First-principles data

the aqueous cleavage of the Si-O bond of Si(CH3)2F-OSiH3 (a cluster model of a low-k organosilicate) by HF, 3 further explicit waters, etchant at 1 mol/L, associative path by ωB97M-V/SMD//B3LYP-D4 (remark: this method missed its lab check) → electronic energy of the pre-reaction complex with respect to the separated reactants -21.0 kJ/mol, electronic energy of the first transition state (Si–F bond formation with 2 hydrogen transfers) with respect to the isolated reactants 8.7 kJ/mol, electronic energy change on forming the intermediate adduct from the isolated reactants 2.9 kJ/mol, electronic energy of TS2 (Si-O bond cleavage and H transfer) relative to the separated reactants 17.6 kJ/mol, electronic energy change from the isolated reactants to the product complex -29.8 kJ/mol
breaking of the Si-N bond in a cluster model of SiCN, Si(CH3)3-NHSiH3, on reaction with H3PO4 in the aqueous phase, 3 further explicit waters, etchant at 1 mol/L, direct path with no adduct by ωB97M-V/SMD//B3LYP-D4 (remark: this method missed its lab check) → electronic energy of the pre-reaction complex with respect to the separated reactants -52.8 kJ/mol, electronic energy of the transition state relative to the separated reactants (Si-O forms and Si-N breaks) -30.8 kJ/mol, electronic energy change from the isolated reactants to the product complex -109.9 kJ/mol
Si–O bond cleavage in Si(OH)F2-OH by HF with H3O⁺ in aqueous solution, 3 further explicit waters, etchant at 1 mol/L, its parts already together, associative path by ωB97M-V/SMD//B3LYP-D4 (remark: this method missed its lab check) → electronic energy of the pre-reaction complex with respect to the separated reactants -36.6 kJ/mol, relative electronic energy of TS1 (Si–F bond forming, separated reactants = 0) -21.6 kJ/mol, ΔEel (separated reactants → INT1 adduct) -60.2 kJ/mol, ΔE_elec of the H-transfer transition state TS2 vs. separated reactants -45.8 kJ/mol, Eel(INT2, adduct) − Eel(separated reactants) -68.5 kJ/mol, relative electronic energy of TS3 (Si-O scission, separated reactants set to zero) -49.8 kJ/mol
the aqueous cleavage of the Si-N bond of Si(NH2)3-NH2 (a cluster model of silicon nitride) by water (helped by NH3), 3 further explicit waters, etchant at 1 mol/L, associative path by ωB97M-V/SMD//B3LYP-D4 (remark: this method missed its lab check) → electronic energy of the pre-reaction complex with respect to the separated reactants -43.3 kJ/mol, electronic energy ΔE of transition state 1 (hydrogen transfer and Si–O bond formation) referenced to the free reactants -3.5 kJ/mol, ΔEel (separated reactants → INT1 adduct) -8.7 kJ/mol, ΔE_elec of the H-transfer transition state TS2 vs. separated reactants 1.3 kJ/mol, Eel(INT2, adduct) − Eel(separated reactants) -65.6 kJ/mol, Eel(INT3, adduct) − Eel(separated reactants) -69.4 kJ/mol
aqueous oxidation of the Si-H bond of Si(OH)-H on an edge of a ten-atom cage cut from silicon and capped with H, as on a (100) face (a cluster model of silicon) by H2O2, 3 further explicit waters, etchant at 1 mol/L, multistep oxidation by ωB97M-V/SMD//B3LYP-D4 (remark: this method missed its lab check) → electronic energy of the pre-reaction complex with respect to the separated reactants -38.9 kJ/mol, electronic energy ΔE of transition state 1 (hydrogen transfer and Si–O bond formation) referenced to the free reactants 9.4 kJ/mol, electronic energy change on forming the intermediate adduct from the isolated reactants 8.3 kJ/mol, electronic energy of the second transition state relative to the separated reactants (H-O forms, Si-H breaks, O-O breaks and H transfer) 59.6 kJ/mol, electronic energy change from the isolated reactants to the product complex -485.7 kJ/mol
aqueous-phase Si–N bond cleavage by H2O in the silicon nitride model cluster Si(NHSiH3)F2-NHSiH3, 3 further explicit waters, in pure water, associative path by ωB97M-V/SMD//B3LYP-D4 (remark: this method missed its lab check) → electronic energy of the pre-reaction complex with respect to the separated reactants -24.8 kJ/mol, relative electronic energy of TS1 (Si–O bond forming, separated reactants = 0) -19.0 kJ/mol, ΔEel (separated reactants → INT1 adduct) -34.2 kJ/mol, ΔE_elec of the H-transfer transition state TS2 vs. separated reactants -19.3 kJ/mol, Eel(INT2, adduct) − Eel(separated reactants) -32.6 kJ/mol, electronic energy ΔE of the third TS (transfer of H) measured from the isolated reactants -26.4 kJ/mol
aqueous oxidation of the Ge-Ge bond of Ge(GeH3)(SiH3)(OH)-GeH3 (a cluster model of SiGe) by HO2⁻, 3 further explicit waters, etchant at 1 mol/L, one-step oxidation by ωB97M-V/SMD//B3LYP-D4 (remark: this method missed its lab check) → electronic energy of the pre-reaction complex with respect to the separated reactants -47.9 kJ/mol, electronic energy of the transition state relative to the separated reactants (2 Ge-O bonds form, Ge-Ge breaks, O-O breaks and H transfer) 24.1 kJ/mol, electronic energy change from the isolated reactants to the product complex -407.5 kJ/mol
the aqueous cleavage of the Ga-O bond of Ga(OH)2(H2O)-OIn(OH)2(H2O) (a cluster model of an oxide of In, Ga, Zn or Sn, such as IGZO or ITO) by oxalic acid, 3 further explicit waters, etchant at 1 mol/L, a path on which the metal first binds the new group by ωB97M-V/SMD//B3LYP-D4 (remark: this method missed its lab check; includes the metal's uptake of water; the metal may hold too few waters; forms with a further bridge, which can be much lower, were left out) → electronic energy of the pre-reaction complex with respect to the separated reactants -76.1 kJ/mol, relative electronic energy of TS1 (Ga–O bond forming, separated reactants = 0) -50.7 kJ/mol, electronic energy of INT1 (scissile bond intact, new group other than water bound to the metal) relative to the isolated reactants -133.8 kJ/mol, electronic energy change from the isolated reactants to transition state 2 (2 transfers of hydrogen) -88.1 kJ/mol, second-intermediate electronic energy (bond not yet cleaved, incoming non-water group coordinated to the metal, zero at infinitely separated reactants) -98.0 kJ/mol, relative electronic energy of TS3 (Ga-O scission, separated reactants set to zero) -87.1 kJ/mol
aqueous reaction of HF with Si(NH2)2F–NHSiH3 (a molecular model of silicon nitride) to cleave the Si–N linkage, no further explicit waters, etchant at 1 mol/L, associative path by ωB97M-V/SMD//B3LYP-D4 (remark: this method missed its lab check) → electronic energy of the pre-reaction complex with respect to the separated reactants -44.7 kJ/mol, electronic energy ΔE of transition state 1 (hydrogen transfer and Si–F bond formation) referenced to the free reactants 8.7 kJ/mol, electronic energy change on forming the intermediate adduct from the isolated reactants -91.3 kJ/mol, electronic energy of TS2 (Si-N bond cleavage) relative to the separated reactants -77.3 kJ/mol, electronic energy change from the isolated reactants to the product complex -84.8 kJ/mol
Ge–Si bond cleavage in Ge(SiH3)(OH)2-SiH3 (a cluster model of SiGe) by F⁻ in aqueous solution, 1 further explicit water, etchant at 1 mol/L, associative path by ωB97M-V/SMD//B3LYP-D4 (remark: this method missed its lab check; with so few waters the separated reactants lie too high, so the etchant seems too reactive) → electronic energy of the pre-reaction complex with respect to the separated reactants -53.1 kJ/mol, relative electronic energy of TS1 (Ge–F bond forming, separated reactants = 0) -41.3 kJ/mol, ΔEel (separated reactants → INT1 adduct) -50.9 kJ/mol, electronic energy of TS2 (Ge-Si bond cleavage) relative to the separated reactants 33.6 kJ/mol, electronic energy of the post-cleavage intermediate Int2 (new ligand on the central atom) relative to the separated-reactant asymptote 40.0 kJ/mol, electronic energy ΔE of the third TS (transfer of H) measured from the isolated reactants 57.9 kJ/mol
the aqueous cleavage of the Si-N bond of Si(OH)3-N(SiH3)2 (a cluster model of silicon nitride) by H3PO4, 3 further explicit waters, etchant at 1 mol/L, associative path by ωB97M-V/SMD//B3LYP-D4 (remark: this method missed its lab check) → electronic energy of the pre-reaction complex with respect to the separated reactants -43.9 kJ/mol, relative electronic energy of TS1 (Si–O bond forming, separated reactants = 0) -13.5 kJ/mol, electronic energy change on forming the intermediate adduct from the isolated reactants -47.1 kJ/mol, electronic energy of TS2 (Si-N bond cleavage) relative to the separated reactants -44.6 kJ/mol, electronic energy change from the isolated reactants to the product complex -72.9 kJ/mol
the aqueous cleavage of the Si-N bond of Si(OH)2-NH in the ring Si(OH)2NH(SiH2NH)2 (a cluster model of silicon nitride) by water (helped by H3PO4), 3 further explicit waters, etchant at 1 mol/L, associative path by ωB97M-V/SMD//B3LYP-D4 (remark: this method missed its lab check) → electronic energy of the pre-reaction complex with respect to the separated reactants -62.3 kJ/mol, relative electronic energy of TS1 (Si–O bond forming, separated reactants = 0) -28.5 kJ/mol, ΔEel (separated reactants → INT1 adduct) -54.9 kJ/mol, ΔE_elec of the H-transfer transition state TS2 vs. separated reactants -50.2 kJ/mol, Eel(INT2, adduct) − Eel(separated reactants) -56.1 kJ/mol, electronic energy ΔE of the third TS (transfer of H) measured from the isolated reactants -38.7 kJ/mol
Si–Si bond cleavage in the silicon cluster model Si(OH)3-SiH3 by OH⁻ in the presence of N(CH3)4⁺ in aqueous solution, 3 further explicit waters, etchant at 1 mol/L, its parts already together, associative path by ωB97M-V/SMD//B3LYP-D4 (remark: this method missed its lab check) → electronic energy of the pre-reaction complex with respect to the separated reactants -88.5 kJ/mol, relative electronic energy of TS1 (Si–O bond forming, separated reactants = 0) -46.0 kJ/mol, ΔEel (separated reactants → INT1 adduct) -72.4 kJ/mol, electronic energy of TS2 (Si–Si bond cleavage) relative to separated reactants -66.1 kJ/mol, electronic energy of the post-cleavage intermediate Int2 (new ligand on the central atom) relative to the separated-reactant asymptote -99.1 kJ/mol, electronic energy ΔE of the third TS (transfer of H) measured from the isolated reactants -82.9 kJ/mol
breaking of the Ge-O bond in a cluster model of GeO2, Ge(OH)3-OGe(OH)3, on reaction with H2SO4 in the aqueous phase, 3 further explicit waters, etchant at 1 mol/L, its parts already together, associative path by ωB97M-V/SMD//B3LYP-D4 (remark: this method missed its lab check) → electronic energy of the pre-reaction complex with respect to the separated reactants -69.0 kJ/mol, electronic energy ΔE of transition state 1 (hydrogen transfer and Ge–O bond formation) referenced to the free reactants -42.7 kJ/mol, ΔEel (separated reactants → INT1 adduct) -73.6 kJ/mol, ΔE_elec of the H-transfer transition state TS2 vs. separated reactants -41.7 kJ/mol, Eel(INT2, adduct) − Eel(separated reactants) -47.6 kJ/mol, electronic energy ΔE of the third TS (transfer of H) measured from the isolated reactants -35.5 kJ/mol
H3PO4-induced Si–O scission of Si(OSiH3)2(NH2)-OSiH3 (SiON cluster model) in water, 3 further explicit waters, etchant at 1 mol/L, associative path by ωB97M-V/SMD//B3LYP-D4 (remark: this method missed its lab check) → electronic energy of the pre-reaction complex with respect to the separated reactants -58.5 kJ/mol, electronic energy ΔE of transition state 1 (hydrogen transfer and Si–O bond formation) referenced to the free reactants -43.9 kJ/mol, ΔEel (separated reactants → INT1 adduct) -103.1 kJ/mol, Eel(TS2, Si–O forming) − Eel(separated reactants) -61.5 kJ/mol, Eel(INT2, adduct) − Eel(separated reactants) -87.6 kJ/mol, E_rel of TS3 (3 H transfers, electronic energy, zero at isolated reactants) -53.1 kJ/mol
acidic Sc–N hydrolysis (cluster: Sc(OH)2(H2O)-NHSc(OH)2(H2O), model for: ScN, etchant: aq. H3O⁺), 3 further explicit waters, etchant at 1 mol/L, hydrolysis by ωB97M-V/SMD//B3LYP-D4 (remark: this method missed its lab check; includes the metal's uptake of water; the metal may hold too few waters; forms with a further bridge, which can be much lower, were left out) → electronic energy of the pre-reaction complex with respect to the separated reactants -196.5 kJ/mol, electronic energy of the transition state relative to the separated reactants (Sc-N breaks and H transfer) -144.6 kJ/mol, electronic energy change from the isolated reactants to the product complex -237.0 kJ/mol
aqueous cleavage of the Si-N bond of Si(OH)3-NHSiH3 (a cluster model of silicon nitride) by HO2⁻ (keeping its O-O bond), 3 further explicit waters, etchant at 1 mol/L, associative path by ωB97M-V/SMD//B3LYP-D4 (remark: this method missed its lab check) → electronic energy of the pre-reaction complex with respect to the separated reactants -75.2 kJ/mol, relative electronic energy of TS1 (Si–O bond forming, separated reactants = 0) -42.4 kJ/mol, ΔEel (separated reactants → INT1 adduct) -67.3 kJ/mol, ΔE_elec of the H-transfer transition state TS2 vs. separated reactants -29.4 kJ/mol, Eel(INT2, adduct) − Eel(separated reactants) -49.4 kJ/mol, electronic energy ΔE of the third TS (transfer of H) measured from the isolated reactants -37.5 kJ/mol
the aqueous cleavage of the Si-O bond of Si(NHSiH3)(OSiH3)(OH)-OSiH3 (a cluster model of silicon oxynitride) by HF2⁻, 3 further explicit waters, etchant at 1 mol/L, associative path by ωB97M-V/SMD//B3LYP-D4 (remark: this method missed its lab check) → electronic energy of the pre-reaction complex with respect to the separated reactants -47.0 kJ/mol, relative electronic energy of TS1 (Si–F bond forming, separated reactants = 0) -31.5 kJ/mol, ΔEel (separated reactants → INT1 adduct) -54.3 kJ/mol, Eel(INT2, adduct) − Eel(separated reactants) -43.8 kJ/mol, relative electronic energy of TS3 (Si-O scission, separated reactants set to zero) -38.7 kJ/mol, electronic energy change from the isolated reactants to the product complex -52.4 kJ/mol
Si(SiH3)F2-H + HF (Si-H cleavage in water, Si cluster model), 3 further explicit waters, etchant at 1 mol/L, associative path by ωB97M-V/SMD//B3LYP-D4 (remark: this method missed its lab check) → electronic energy of the pre-reaction complex with respect to the separated reactants -26.3 kJ/mol, electronic energy ΔE of transition state 1 (hydrogen transfer and Si–F bond formation) referenced to the free reactants -22.0 kJ/mol, electronic energy change on forming the intermediate adduct from the isolated reactants -45.2 kJ/mol, electronic energy at the second saddle point (breaking Si···H bond, transfer of H) with the separated reactants taken as zero 10.1 kJ/mol, electronic energy change from the isolated reactants to the product complex -110.1 kJ/mol
Si–O bond cleavage in Si(OH)F2-OSiH3 (a cluster model of SiO2) by F⁻ in aqueous solution, 6 further explicit waters, etchant at 1 mol/L, associative path by ωB97M-V/SMD//B3LYP-D4 (remark: this method missed its lab check) → electronic energy of the pre-reaction complex with respect to the separated reactants -47.7 kJ/mol, relative electronic energy of TS1 (Si–F bond forming, separated reactants = 0) -50.7 kJ/mol, ΔEel (separated reactants → INT1 adduct) -87.0 kJ/mol, Eel(TS2, Si–O forming) − Eel(separated reactants) -55.3 kJ/mol, Eel(INT2, adduct) − Eel(separated reactants) -77.0 kJ/mol, electronic energy ΔE of the third TS (transfer of H) measured from the isolated reactants -43.7 kJ/mol
the aqueous cleavage of the Si-Cl bond of SiCl2(OH)-Cl by acid hydrolysis with H3O⁺, 3 further explicit waters, etchant at 1 mol/L, associative path by ωB97M-V/SMD//B3LYP-D4 (remark: this method missed its lab check; probably too high, as the hydronium must stay beside the bond) → electronic energy of the pre-reaction complex with respect to the separated reactants -26.5 kJ/mol, relative electronic energy of TS1 (Si–O bond forming, separated reactants = 0) 0.4 kJ/mol, ΔEel (separated reactants → INT1 adduct) -16.1 kJ/mol, ΔE_elec of the H-transfer transition state TS2 vs. separated reactants -3.1 kJ/mol, Eel(INT2, adduct) − Eel(separated reactants) -17.6 kJ/mol, relative electronic energy of TS3 (Si-Cl scission, separated reactants set to zero) -12.8 kJ/mol
aqueous B(OH)2-OSi(OH)3 + H2O reaction (B-O cleavage, borosilicate glass cluster model), 3 further explicit waters, in pure water, associative path by ωB97M-V/SMD//B3LYP-D4 (remark: this method missed its lab check) → electronic energy of the pre-reaction complex with respect to the separated reactants -47.9 kJ/mol, relative electronic energy of TS1 (B–O bond forming, separated reactants = 0) -22.4 kJ/mol, ΔEel (separated reactants → INT1 adduct) -27.9 kJ/mol, ΔE_elec of the H-transfer transition state TS2 vs. separated reactants -7.2 kJ/mol, Eel(INT2, adduct) − Eel(separated reactants) -9.8 kJ/mol, electronic energy change from the separated reactants to the third transition state, in which the B–O bond is cleaved and H is transferred 4.7 kJ/mol
germanium Ge-Ge bond oxidation (aqueous, oxidizer HOCl, cluster model Ge(GeH3)(OH)2-GeH3), 3 further explicit waters, etchant at 1 mol/L, multistep oxidation by ωB97M-V/SMD//B3LYP-D4 (remark: this method missed its lab check) → electronic energy of the pre-reaction complex with respect to the separated reactants -44.6 kJ/mol, electronic energy of the first transition state (Ge–O bond formation with 3 hydrogen transfers) with respect to the isolated reactants 20.7 kJ/mol, electronic energy change on forming the intermediate adduct from the isolated reactants -36.4 kJ/mol, electronic energy of the second transition state relative to the separated reactants (Ge-O forms, Ge-Ge breaks and O-Cl breaks) 46.1 kJ/mol, electronic energy change from the isolated reactants to the product complex -367.8 kJ/mol
the aqueous cleavage of the Ga-P bond of Ga(OH)2(H2O)-PH2 (a cluster model of GaP) by acid hydrolysis with H3O⁺, no further explicit waters, etchant at 1 mol/L, hydrolysis by ωB97M-V/SMD//B3LYP-D4 (remark: this method missed its lab check; includes the metal's uptake of water; the metal may hold too few waters; with so few waters the separated reactants lie too high, so the etchant seems too reactive) → electronic energy of the pre-reaction complex with respect to the separated reactants -105.0 kJ/mol, electronic energy of the first transition state relative to the separated reactants (2 H transfers) -9.8 kJ/mol, electronic energy of the intermediate relative to the separated reactants (with the bond whole and no new group other than water on the metal) -79.4 kJ/mol, electronic energy of TS2 (Ga-P bond cleavage) relative to the separated reactants -69.7 kJ/mol, electronic energy change from the isolated reactants to the product complex -74.6 kJ/mol